Computed values

NbSi (Cmcm)
functional: PBEsol
enthalpy of formation: -0.65 eV per atom

cesium dichlorobromide (P6₃/mmc)
functional: PET-MAD-S 1.6 (machine-learned potential)
remark: doubtful: it relaxed to a cell whose proportions differ from the given one's by over 8%
enthalpy of formation: -1.27 eV per atom